Calculated properties

Q: What does HISS give for a vacant In site near the interface of HfO2 with In-terminated InAs(001) (3.5 Å into the InAs from interface 2, the lower cation-terminated (001) face of InAs against HfO2, at a site bonded to 4 As) (remark: one site in one model; shallow levels aren't counted; the defect moves or rebonds away from this site)?
A: The stable charge state across the InAs band gap is 1 e.